- gallium nitride (GaN) (#186), ordered alloy with In substituting for 1 of 6 Ga atoms, wurtzite phase, neutral Ga5InN6 cell with P31m symmetry, sheared on the (10-10) plane in the [-12-10] direction, all other stresses relaxed to zero: r2SCAN (remark: not checked against measurements; earlier instabilities weren't tested) theoretical shear strength at the first true-stress peak 17.7 GPa, engineering shear strain γ_m corresponding to the stress maximum 28 %, relative change in theoretical shear strength compared with the undoped material -14.2 %
- germanium (Ge) (#227), shear plane (111), shear direction [11-2], remaining stresses zero: HSE06 on r2SCAN geometries (remark: the same calculation in r2SCAN missed its lab check; a rough estimate, from a coarse k-mesh) τ_ideal (est. at r2SCAN γ_peak) 6.46 GPa